First-principles data

cubic Mg₃Si₆P₈ in P4₃32 was studied in HSE06, where its calculated E_gap equals 2.69 eV.
tetragonal CuMnIO₆ in P4₂nm was studied in HSE06, where its calculated E_gap equals 1.74 eV.
Within HSE06, monoclinic Mn₂Se₃ in C2/m is found to have a calculated E_gap of 0.00 eV.
Within r2SCAN+rVV10, monoclinic CsHfS₃ in C2/c is found to have a calculated E_gap of 1.95 eV.
tetragonal Ti₃Ni₁₂Sn in P4/mmm was studied in r²SCAN, where its calculated E_gap equals 0.00 eV.
Within r2SCAN+rVV10, orthorhombic K₂LiPbBr₅ in Cmc2₁ is found to have a calculated E_gap of 3.35 eV.
trigonal TlPbPrBr₆ in P3̄1c was studied in HSE06 (remark: 4f levels left out), where its calculated E_gap equals 4.21 eV.
Within r2SCAN+U, triclinic RbSn₂MoF₈ in P1̄ is found to have a calculated E_gap of 3.69 eV.
monoclinic MnPt₃Ga in C2/c was studied in r²SCAN, where its calculated E_gap equals 0.00 eV.
Within HSE06, monoclinic Ba₃BiO₆ in P2₁/c is found to have a calculated E_gap of 0.00 eV.
orthorhombic V₆MnFe₅ in Immm was studied in r²SCAN, where its calculated E_gap equals 0.00 eV.
Within HSE06, TlNiTeO6 in P42nm is found to have a calculated E_gap of 1.17 eV.
Within r2SCAN+rVV10, trigonal InPu₂Cl₆ in P3̄1m is found to have a calculated E_gap of 0.29 eV.
Within r²SCAN, cubic Nb₆NiIr in Pm3̄ is found to have a calculated E_gap of 0.00 eV.
Within HSE06, orthorhombic AlPSe₄ in P222 is found to have a calculated E_gap of 2.51 eV.
orthorhombic Cs₂LiLuBi₂ in Ibam was studied in HSE06, where its calculated E_gap equals 1.42 eV.
orthorhombic Na₂Si₂S₅ in Cmcm was studied in HSE06, where its calculated E_gap equals 4.56 eV.
Within GW (G0W0@r2SCAN), cubic boron nitride is found to have a calculated E_gap of 6.60 eV. When it is measured, the band gap is 6.4 eV (cubic).
Within r²SCAN, cubic Pt₆Al₂B in Fm3̄m is found to have a calculated E_gap of 0.00 eV.
Li4IrAgSn2 in P-4m2 was studied in HSE06, where its calculated E_gap equals 0.00 eV.
monoclinic AgPb₅Br₁₂ in C2/m was studied in HSE06, where its calculated E_gap equals 1.02 eV.
monoclinic LiAgCl₄ in C2/c was studied in HSE06, where its calculated E_gap equals 1.66 eV.
Within HSE06, rhombohedral CoTe (cobalt monotelluride) in R3m is found to have a calculated E_gap of 0.00 eV.
monoclinic Na₂ZrSiO₅ in P2₁/c was studied in HSE06, where its calculated E_gap equals 5.74 eV.
tetragonal Cs₂KSnBr₆ in I4/m was studied in HSE06, where its calculated E_gap equals 0.68 eV.
(NH4)2NaGaF6 in Fm-3m was studied in HSE06, where its calculated E_gap equals 8.44 eV.
Mg2ZnBN3 in P63/mmc was studied in HSE06, where its calculated E_gap equals 2.08 eV.
orthorhombic HfPt₆Cu₅ in Cmmm was studied in r²SCAN, where its calculated E_gap equals 0.00 eV.
Within HSE06, orthorhombic Na₂NiO₂ in Cmc2₁ is found to have a calculated E_gap of 3.84 eV.
orthorhombic NdAu₂In₄ in Pnma was studied in r²SCAN (remark: 4f levels left out), where its calculated E_gap equals 0.00 eV.
orthorhombic LaAsSe in Cmce was studied in HSE06, where its calculated E_gap equals 0.00 eV.
monoclinic Na₅LiMn₂(CO₃)₂(PO₄)₂ in Pm was studied in HSE06, where its calculated E_gap equals 5.06 eV.